Computed values

cubic perovskite AlO3Y (#221) by PBE+rVV10L -> hole effective mass m_h* harmonically averaged over directions 0.744 m_e
BaHf4O12PbSr2 (#139) by DFT-PBEsol (remark: doubtful) -> hole effective mass m_h* harmonically averaged over directions 1.273 m_e
ordered GaSe0.75S0.25 (#160) by BLYP+D3(BJ) -> hole effective mass m_h* harmonically averaged over directions 0.176 m_e, Hill shear modulus 26.12 GPa, VRH-averaged elastic modulus E 64.90 GPa, elastic stiffness constant C11 96.57 GPa, elastic stiffness constant C12 23.71 GPa
AlAs3Ga2 (#8) by DFT-PBE -> hole effective mass m_h* harmonically averaged over directions 0.092 m_e
defect pyrochlore AgO3Ta, (110) in-plane biaxial strain of +2.4% by DFT-r2SCAN (remark: doubtful: the result may have an error that comes from the set-up or the analysis) -> hole effective mass m_h* harmonically averaged over directions 1.394 m_e
Br3PbTl (#221) by DFT-r2SCAN -> hole effective mass m_h* harmonically averaged over directions 0.161 m_e, Hill shear modulus 7.74 GPa, VRH-averaged elastic modulus E 20.88 GPa, elastic stiffness constant C11 55.64 GPa, elastic stiffness constant C12 6.74 GPa
Ca2HfO6Zr (#225), with the lattice vectors of Sr2ZrHfO6 by DFT-r2SCAN (remark: doubtful) -> hole effective mass m_h* harmonically averaged over directions 1.305 m_e
B3GaN4 (#44), at p = 3 GPa by GFN1-xTB (tight binding) (remark: doubtful) -> hole effective mass m_h* harmonically averaged over directions 1.577 m_e
CdHgTe3Zn (#8) by DFT-PBE (remark: doubtful: the gap is so narrow that the bands may be inverted) -> hole effective mass m_h* harmonically averaged over directions 0.058 m_e
HfTi3O8 (P2), +1% biaxial strain in the (001) plane by DFT-PBE -> hole effective mass m_h* harmonically averaged over directions 2.021 m_e
AlIn2N3 (#146) by DFT-PBEsol -> hole effective mass m_h* harmonically averaged over directions 0.300 m_e
HfLu2O7Si (#8) by DFT-PBE (remark: doubtful) -> hole effective mass m_h* harmonically averaged over directions 1.545 m_e
Ga3N5Y2 (#71) by DFT-PBE -> hole effective mass m_h* harmonically averaged over directions 0.204 m_e
ZrO2 (P42/nmc), -0.5% uniaxial strain along [001] by DFT-PBE (remark: doubtful) -> hole effective mass m_h* harmonically averaged over directions 1.503 m_e
ordered Ge0.5Si0.5O2 (#7), uniaxial strain ε = +1.5% along [010] by DFT-PBEsol -> hole effective mass m_h* harmonically averaged over directions 2.606 m_e, ΔE vs. the undeformed cell 0.358 meV per atom, uniaxial stress (tension positive) 0.606 GPa
CsYHgSe3 (Cmcm), +1% biaxial strain in the (001) plane by DFT (LDA) -> hole effective mass m_h* harmonically averaged over directions 0.373 m_e, ΔE vs. the undeformed cell 1.229 meV per atom, average in-plane stress (σ_xx + σ_yy)/2 (tensile > 0) 0.659 GPa
CdZnSe2 (P3m1) by DFT-PBEsol -> hole effective mass m_h* harmonically averaged over directions 0.195 m_e, Hill shear modulus 19.66 GPa, VRH-averaged elastic modulus E 52.85 GPa, elastic stiffness constant C11 80.92 GPa, elastic stiffness constant C12 44.13 GPa
AlB3N3P (#44), at p = 4.5 GPa by GFN1-xTB (tight binding) -> hole effective mass m_h* harmonically averaged over directions 1.011 m_e
Ge3Hf3N8 (#146) by DFT (LDA) -> hole effective mass m_h* harmonically averaged over directions 1.323 m_e
CsRbSnF6 (P3m1), +2% biaxial strain in the (10-10) plane by DFT (LDA) -> hole effective mass m_h* harmonically averaged over directions 1.998 m_e, ΔE vs. the undeformed cell 2.489 meV per atom, average in-plane stress (σ_xx + σ_yy)/2 (tensile > 0) 1.195 GPa
Al6PAs5 (Pm), -3% biaxial strain in the (001) plane by DFT-PBE -> hole effective mass m_h* harmonically averaged over directions 0.272 m_e
barium monoferrite (BaFe2S4), (001) in-plane biaxial strain of +2.4% by DFT-PBE -> hole effective mass m_h* harmonically averaged over directions 1.978 m_e, maximum atom-resolved spin moment 2.631 Bohr magnetons, ΔE vs. the undeformed cell 4.771 meV per atom, average in-plane stress (σ_xx + σ_yy)/2 (tensile > 0) 1.503 GPa
N2NaTa (#166), with the lattice vectors of CuTaN2 by TPSS -> hole effective mass m_h* harmonically averaged over directions 0.852 m_e
ScInSi2O7 (C2), -1% biaxial strain in the (010) plane by DFT-PBE -> hole effective mass m_h* harmonically averaged over directions 2.339 m_e